[N12] trigonal Mo2V2S5Te3 in P3m1, #156, neutral Te vacancy defect (site 1 of 3), 36-atom cell, from the pure elements (remark: doubtful: it includes the strain energy of another functional's geometry): formation enthalpy = 2.14 eV
[SevenNet-l3i5 (machine-learned potential)] Pd2F5 in P-1, neutral F vacancy (site 3 of 5), 28-atom cell, F-rich: formation enthalpy = 2.02 eV
[PET-OMat-S (machine-learned potential)] tetragonal LaPd6In in P4/mmm, #123, neutral La vacancy defect, 32-atom cell, from the pure elements: formation enthalpy = 5.00 eV
[PET-OMat-S (machine-learned potential)] orthorhombic TaW5Mo6 in Immm, #71, neutral W vacancy defect (site 1 of 3), 24-atom cell, from the pure elements: formation enthalpy = 3.66 eV
[r2SCAN] Sr4BiBr5 in C2/m, neutral Br vacancy (site 2 of 3), 30-atom cell, from the pure elements: formation enthalpy = 4.51 eV
[r2SCAN] Zr2Pt3Se10 in P-3m1, neutral Pt vacancy (site 2 of 2), 45-atom cell, from the pure elements (remark: doubtful: it includes the strain energy of another functional's geometry): formation enthalpy = 3.63 eV
[r2SCAN] BaAg3Te3 in R-3, neutral Ba vacancy, 28-atom cell, from the pure elements: formation enthalpy = 5.15 eV
[HSE06] Mn2SnS6 in C2/m, neutral S vacancy (next to 1 Mn and 2 Sn), 27-atom cell, from the pure elements (remark: doubtful: it includes the strain energy of another functional's geometry): formation enthalpy = 1.24 eV
[r2SCAN] KAs4O6Br in P6/mmm, neutral O vacancy, 36-atom cell, from the pure elements: formation enthalpy = 3.64 eV
[PET-OMat-S (machine-learned potential)] L12 Ni3Sn in Pm-3m, #221, neutral Sn antisite on the Ni site, 32-atom cell, Sn-rich: formation enthalpy = 1.27 eV
[vdW-DF2] tetragonal GaBAs2 in I-42d, #122, neutral As vacancy defect, 64-atom cell, from the pure elements (remark: doubtful: it includes the strain energy of another functional's geometry): formation enthalpy = 2.23 eV
[PBEsol] rhombohedral Sc4Pd2Al in R-3m, #166, neutral Al self-interstitial, 28-atom cell, from the pure elements: formation enthalpy = -1.10 eV